Computed values

CsAu3Tl2P2 (space group R-3m) | r2SCAN+rVV10 | G: 3 GPa | modulus of elasticity: 10 GPa
HfTi2N2 (space group Immm) | DFT-r2SCAN | E_f: -1.68 eV/atom
Sr2GaNbO6 (space group I4/m) | DFT-HSE06 | total magnetic moment per atom: 0.00 Bohr magnetons per atom
Li7ZnSi (space group P-3m1) | DFT-PBE | E_f: -0.17 eV/atom